| compound | space group | theory | result |
|---|---|---|---|
| Na$_{2}$Cs$_{3}$Cl$_{5}$ | Immm | r²SCAN+rVV10 shifted to the HSE06 gap | absorption threshold for vertical transitions at α = 1 μm⁻¹ 6.39 eV; calculated blueshift of the absorption onset from the bandgap 0.14 eV; absorption threshold for vertical transitions at α = 10 μm⁻¹ 7.17 eV; direct absorption coefficient at 589 nm 0.00 per μm; ideal solar conversion efficiency of a 0.5 micron thick PV cell without phonon-assisted absorption 0.0 % |
| La5Rh3In2 | I213 | r²SCAN | Im ε$_{inter}$ at ħω = 3 eV 15; Im ε$_{inter}$ at ħω = 5 eV 8.7 |
| Bi$_{2}$Sr$_{2}$Ba$_{2}$O | I4/mmm | r²SCAN + spin-orbit coupling | VB spin splitting 0.00 meV; spin-splitting parameter α of the valence band 0.00 eV Å; conduction-band spin splitting 0.00 meV; linear spin-splitting coefficient of the conduction band 0.00 eV Å |
| Cu$_{3}$RhSr$_{2}$As$_{4}$ | P$\bar{4}$m2 | r²SCAN | formation energy -0.6 eV per atom |